Simulation summary

Task: estimate the r²SCAN result for the (110) surface of L10 PdNi in P4/mmm (5.6 Å film).
Answer: net magnetic moment μ 0.6 μB per atom